First-principles data

With DFT-PBEsol, we obtain for orthorhombic WMo3CrC5 (Amm2) an energy of formation of -0.17 eV/atom.

With DFT-PBEsol, we obtain for monoclinic BaV3O8 (C2/m) (+2% biaxial strain in the (001) plane) a volume of 15.3 Å³/atom.

With vdW-DF-C09, we obtain for orthorhombic SnS (Cmcm) (on the lattice of ZnS) a density of states within about 0.2 eV of the Fermi level of 0.338 states/eV per atom and a mean Fermi velocity of 5.893 10⁵ m/s.

With rev-vdW-DF2, we obtain for PbCO3 (Pmmn) (at 2 GPa) a calculated band gap of 3.18 eV. In the lab, PbCO3 (Pnma) at ambient pressure shows a band gap of 4.4 eV.

Calculations on orthorhombic Y5ScPt3Pd3 (Imm2) with DFT-PBEsol yield a lowest optical phonon at the zone centre (negative if imaginary) of 38.49 cm⁻¹.

Calculations on rhombohedral LuClAt2 (R3m) with r2SCAN+D3(BJ) yield a hole mass (harmonic mean over directions) of 0.480 m_e.

Calculations on tetragonal Mg2ScPd3 (P4/mmm) with M06-SX yield a density of states within about 0.2 eV of the Fermi level of 0.291 states/eV per atom.

With DFT-r2SCAN, we obtain for hexagonal Cs4RbKP2 (P-6m2) a volume of 43.1 Å³/atom.

With DFT-HSE06, we obtain for rhombohedral WPtNi2Al4 (R3m) (+2.25% uniaxial strain along [11-20]) a density of states within about 0.2 eV of the Fermi level of 0.396 states/eV per atom, an energy relative to the unstrained cell of 2.072 meV/atom and a uniaxial stress, positive in tension of 2.897 GPa.

With PBEsol+U, we obtain for rhombohedral TaV2MoO6 (R3) (+1.6% biaxial strain in the (0001) plane, other dimensions held) (remark: doubtful: the cells may differ in a second way, such as a distortion that only some of them made, so their differences needn't come from the stated change) a net moment of 0.50 μB/atom.

Calculations on trigonal Li7Ni2 (P-31m) with BEEF-vdW yield a density of states within about 0.2 eV of the Fermi level of 0.600 states/eV per atom.

With DFT-HSE06, we obtain for orthorhombic Hf3Ta4TiSi4 (Amm2) a volume of 16.8 Å³/atom.